First-principles data

bare Rh(111), surface Rh atom (bonded to 9 Rh, and to O of the adsorbate; 0.1 Å above the adsorbate-free surface's top heavy atom; one of 2 alike) beside the adsorbed product of the step OMe* → H2C=O* + H* (earlier: OMe is adsorbed alone), coverage 1.01 per nm² by r²SCAN ΔSCF on r²SCAN+rVV10 geometries (remark: the product may have lower forms) → EB(Rh 3d5/2) (EF = 0, calibrated to one experimental line) 307.03 eV, Rh 3d5/2 core-level shift with respect to the substrate line -0.19 eV, Rh 3d5/2 initial-state shift vs. the substrate line -0.27 eV, relaxation contribution to the Rh 3d5/2 chemical shift with respect to the substrate peak 0.08 eV